Simulation summary

restructured fluorinated hexagonal-La2O3(0001) slab with F, after exchanging 5.0 O per nm² for 2 F each, in-plane supercell area: 1.20 nm2 / RPBE//r²SCAN+rVV10 / ΔE_vac vs. the unmodified surface (referenced to the potential deep in the slab): 0.59 eV
initially clean InP(110) after adsorption of 16.3 F atoms per nm², in-plane supercell area: 1.47 nm2 / RPBE//r²SCAN+rVV10 (remark: a rebuilt layer, which a real surface needn't reach; r2SCAN+rVV10 missed its lab check on level shifts) / ΔE_vac vs. the unmodified surface (referenced to the potential deep in the slab): 0.79 eV